DFT results

a-InZnO (In:Zn = 5:1), In atom (neighbours O at 2.02, 2.05, 2.11, 2.22 and 2.23 Å; nearest metal In at 3.26 Å; 2.85 Å from the defect) at interstitial H (charge +1; as a hydroxyl; nearest metals In at 2.6 Å, In at 2.8 Å, In at 2.9 Å, In at 2.9 Å and In at 3.1 Å) | LAK on r2SCAN geometries (remark: such values missed their lab check, which had only other elements; a learned potential made the glass) | ¹¹⁵In quadrupolar coupling constant C_Q: 257 MHz | quadrupolar asymmetry parameter ηQ: 0.67